Ge₂STe (Cm), ε_biax = -1% in the (001) plane / GLLB-SC / directionally averaged hole effective mass (harmonic mean): 0.376 m_e
TaNbCN (Cm), at 4.5 GPa / PBE / V/N: 11.1 Å³/atom